HSE06 gives the fluorine-silicon pair (F_O–Si_La) in hexagonal lanthanum sesquioxide (charge +1, spin 1/2, on the O site with 6 La at a mean 2.73 Å, about C1 symmetry, nucleus: La with 7 O at 2.32 to 2.88 Å, 3.76 Å from the atom with the most spin) (remark: this charge is never the stable one; the cell is far too small for this state) a net spin on the atom (in its Voronoi cell) of 0.115 electrons, a net s spin on the atom (in its PAW sphere) of 0.002 electrons, a net p spin on the atom (in its PAW sphere) of 0.004 electrons, a net d spin on the atom (in its PAW sphere) of 0.049 electrons and a net f spin on the atom (in its PAW sphere) of 0.008 electrons. DD-PBE0 on HSE06 geometries gives the lanthanum-yttrium pair (La_Al–Y_Al) in corundum (aluminum(III) oxide) (charge -1, spin 1/2, about C1 symmetry, nucleus: La with 9 O at 2.18 to 3.06 Å, part of the defect, 3.37 Å from the atom with the most spin) a net spin on the atom (in its Voronoi cell) of 0.229 electrons. DD-PBE0 on HSE06 geometries gives La on Hf's site next to La on Hf's site in HfO2 (Pca21) (charge -1, spin 1/2, about C1 symmetry, nucleus: Hf with 7 O at 2.03 to 2.23 Å, 2.23 Å from the atom with the most spin) (remark: this charge is never the stable one; the defect's images may have set the spin's place; the electron may be partly the host's own) a net spin on the atom (in its Voronoi cell) of -0.004 electrons. r2SCAN on HSE06 geometries predicts that molybdenum substituting for zirconium in monoclinic zirconium(IV) oxide (charge 0, spin 1, about C1 symmetry, nucleus: Zr with 7 O at 2.06 to 2.26 Å, 3.45 Å from the atom with the most spin) has a net spin on the atom (in its Voronoi cell) of 0.005 electrons. PBEsol on HSE06 geometries predicts that the oxygen-selenium pair (O_As–Se_As) in ZB gallium monoarsenide (charge +1, spin 1/2, about Cs symmetry, nucleus: Ga with 2 As at 2.46 Å and 1 Se at 2.58 Å, with the most spin) (remark: this charge is never the stable one) has a net spin on the atom (in its Voronoi cell) of 0.337 electrons. HSE06 gives Ag on Si's site in zinc-blende SiGe (F-43m) (an ordered alloy, charge -2, spin 1/2, about C1 symmetry, nucleus: Si with 4 Ge at 2.39 to 2.41 Å, 6.06 Å from the atom with the most spin) a net spin on the atom (in its Voronoi cell) of 0.028 electrons, a net s spin on the atom (in its PAW sphere) of 0.002 electrons, a net p spin on the atom (in its PAW sphere) of 0.009 electrons and a net d spin on the atom (in its PAW sphere) of 0.001 electrons. PBEsol on HSE06 geometries gives niobium substituting for silicon in 4H-carborundum (P63mc) (4H polytype, charge -1, spin 1, on the quasi-cubic site of Si, about C3v symmetry, nucleus: Si with 4 C at 1.84 to 1.92 Å, 2.9 Å from the atom with the most spin, mean of 3 alike) a net spin on the atom (in its Voronoi cell) of 0.046 electrons. HSE06 predicts that Al on Zr's site next to Ti on Hf's site in HfZrO4 (Pc) (polar orthorhombic phase, Hf and Zr in alternate (001) planes, charge -2, spin 1/2, about C1 symmetry, nucleus: Zr with 7 O at 2.05 to 2.23 Å, 3.4 Å from the atom with the most spin) has a net spin on the atom (in its Voronoi cell) of 0.003 electrons, a net s spin on the atom (in its PAW sphere) of 0.001 electrons and a net d spin on the atom (in its PAW sphere) of 0.002 electrons.